Computed values

Q: What does EAM (force field) give for Fe<sub>7</sub>Co<sub>9</sub> (space group I4/mmm)?
A: The elastic tensor component C<sub>44</sub> is 94.49 GPa and the Poisson's ratio (Voigt–Reuss–Hill average) is 0.369.

Q: What does HISS give for Mn<sub>2</sub>AlGa (space group P4/mmm) (remark: doubtful)?
A: The elastic tensor component C<sub>44</sub> is 35.16 GPa, the Poisson's ratio (Voigt–Reuss–Hill average) is 0.255, the longitudinal acoustic velocity (polycrystalline average) is 4.946 km/s, the v<sub>t</sub> (polycrystal) is 2.837 km/s and the θ<sub>D</sub> from elastic constants is 370.8 K.

Q: What does PBEsol give for Mg<sub>3</sub>Hg<sub>3</sub>Se<sub>5</sub>Te (space group P3m1)?
A: The elastic tensor component C<sub>44</sub> is 11.91 GPa, the Poisson's ratio (Voigt–Reuss–Hill average) is 0.368, the longitudinal acoustic velocity (polycrystalline average) is 3.339 km/s, the v<sub>t</sub> (polycrystal) is 1.525 km/s and the θ<sub>D</sub> from elastic constants is 167.5 K.

Task: estimate the PET-OMat-S (machine-learned potential) result for BaAu<sub>2</sub> (space group P6/mmm).
Answer: elastic tensor component C<sub>44</sub> 18.18 GPa, Poisson's ratio (Voigt–Reuss–Hill average) 0.343, longitudinal acoustic velocity (polycrystalline average) 2.540 km/s, v<sub>t</sub> (polycrystal) 1.242 km/s and θ<sub>D</sub> from elastic constants 134.7 K

Q: What does MACE-MPA-0 (machine-learned potential) give for Nb<sub>3</sub>IrNi<sub>3</sub>Si<sub>5</sub> (space group R3m)?
A: The elastic tensor component C<sub>44</sub> is 18.89 GPa, the Poisson's ratio (Voigt–Reuss–Hill average) is 0.412, the longitudinal acoustic velocity (polycrystalline average) is 5.288 km/s, the v<sub>t</sub> (polycrystal) is 2.048 km/s and the θ<sub>D</sub> from elastic constants is 277.5 K.

Q: What does PET-OMat-S (machine-learned potential) give for Y<sub>3</sub>Rh<sub>2</sub>Au (space group P4/mmm)?
A: The elastic tensor component C<sub>44</sub> is 35.48 GPa, the Poisson's ratio (Voigt–Reuss–Hill average) is 0.334, the longitudinal acoustic velocity (polycrystalline average) is 4.102 km/s, the v<sub>t</sub> (polycrystal) is 2.049 km/s and the θ<sub>D</sub> from elastic constants is 247.2 K.

Q: What does MACE-MPA-0 (machine-learned potential) give for TiRu2Ni (space group P4/mmm) (on the lattice of WRu2Ni)?
A: The elastic tensor component C<sub>44</sub> is 125.0 GPa, the Poisson's ratio (Voigt–Reuss–Hill average) is 0.344, the longitudinal acoustic velocity (polycrystalline average) is 5.199 km/s, the v<sub>t</sub> (polycrystal) is 2.536 km/s and the θ<sub>D</sub> from elastic constants is 356.0 K.

Task: estimate the rVV10 result for WPtSe<sub>2</sub>Te<sub>2</sub> (space group P-3m1) (remark: doubtful: differences from other cells or methods may come from unequal k-meshes, smearings or other settings).
Answer: elastic tensor component C<sub>44</sub> 17.20 GPa